DFT results

Crystal & Space group & Case & Theory & Result \\
\hline
Rb2CrCl5 & P4/mmm & - & r²SCAN+U & V/N 30 Å³/atom \\
NaSiAsO$_5$ & C2/c, No. 15 & - & r²SCAN & V/N 10 Å³/atom \\
TaNb$_2$ReOs$_2$ & P-3m1, No. 164 & - & r²SCAN & magnetic moment per atom 0.0 μB/atom \\
BC$_2$N & Pm, No. 6 & orbitals: B C N & r²SCAN+rVV10 & exfoliation energy normalised by in-plane area 23.6 meV/Å²; relative B-s weight at the valence band edge of the isolated layer 0.0 %; B p contribution to the monolayer valence band maximum 21 %; relative C-s weight at the valence band edge of the isolated layer 0.0 %; C p contribution to the monolayer valence band maximum 78 %; relative N-s weight at the valence band edge of the isolated layer 0.0 % \\